Calculated properties

NdP₃O₉ (space group C222₁) by r²SCAN -> highest polar LO phonon frequency 1365 cm-1
IrK₂F₆ (space group P3̄m1) by r2SCAN and HSE06 -> highest polar LO phonon frequency 616 cm-1
PdGdKO₃ (space group C2/m) by r2SCAN and HSE06 -> highest polar LO phonon frequency 776 cm-1
CrSnSbO6 (space group P42nm) by r2SCAN+U and HSE06 -> highest polar LO phonon frequency 785 cm-1